Q: What does r2SCAN+D3(BJ)-ATM give for Rb3NaAuICl2 [Pm] (remark: without LO-TO splitting)?
A: The highest zone-center phonon frequency is 157 cm-1.

Task: estimate the DFT-PBEsol result for Ca4PbTe5 [I4/mmm] (at 2 GPa) (remark: without LO-TO splitting).
Answer: highest zone-center phonon frequency 197 cm-1

Task: estimate the DFT (LDA) result for Ag2HgGeTe4 [I-4] (-1.5% biaxial strain in the (001) plane).
Answer: energy relative to the unstrained cell 1.997 meV/atom and mean in-plane stress, positive in tension -0.700 GPa

Task: estimate the DFT-PBEsol result for Ba2Hg3Ga [Pmm2].
Answer: computed band gap 0.00 eV

Task: estimate the MS2 result for L12 TiIr3 [Pm-3m].
Answer: density of states within about 0.2 eV of the Fermi level 0.647 states/eV per atom and mean Fermi velocity 4.851 10⁵ m/s

Q: What does hybrid DFT (HSE06) give for Ca2ZrSnN4 [P2/m]?
A: The computed band gap is 2.17 eV.

Task: estimate the DD-PBE0 result for MgScAlO4 [R3m].
Answer: computed smallest direct gap 7.043 eV

Q: What does SevenNet-l3i5 (machine-learned potential) give for LiGaSe2 [P-4m2] (remark: without LO-TO splitting)?
A: The highest zone-center phonon frequency is 344 cm-1.

Q: What does SevenNet-0+D3(BJ) (machine-learned potential) give for Li2H6S3O [Cm] (remark: doubtful: the cell and its end members may not have kept one structure)?
A: The energy of mixing from LiH3O2 and LiH3S2 in the C2/m structure is 68.53 meV/atom.

Task: estimate the HSE12 result for Ti3Te2 [I4/mmm].
Answer: computed band gap 0.00 eV

Q: What does DFT-PBEsol give for ZnGa2Se2 [R-3m]?
A: The formation energy is -0.20 eV/atom.

Q: What does DFT (r2SCAN) give for TiWRu2 [Cmcm]?
A: The density is 12.33 g/cm³, the mean distance to the nearest neighbour is 2.599 Å, the lattice constant a is 6.580 Å, the lattice constant b is 8.445 Å, the lattice constant c is 4.207 Å and the mean distance from the W site to its 8 nearest neighbours is 2.720 Å.